Crystal	Symmetry	Theory	G-modulus [GPa]	Modulus of elasticity [GPa]	experiment
orthorhombic Th3SnGe	Cmmm, #65	r2SCAN meta-GGA	43	110	-
hexagonal LaF3	P63/m, #176	r2SCAN meta-GGA	22	59	LaF3 (P-3c1): shear modulus = 46 GPa, Young's modulus = 120 GPa
tetragonal AuIn3Sb2Te2	P-4m2, #115	r2SCAN+rVV10	18	48	-
Sm2NbN3	P-3m1	DFT (PBE)	121	300	-